When Ti6V6MnCu2 in Fmmm, no. 69 is calculated with HSE06 hybrid DFT (remark: doubtful: it includes the strain energy of another functional's geometry), the mixing energy relative to Ti2V2Mn and Ti2V2Cu in the I4/mmm structure is 18.82 meV atom⁻¹.